Computed values

Sn2S3Se [Cm]
functional: DFT-LDA
E − E(Cm order, 38% unlike pairs): 4.022 meV/atom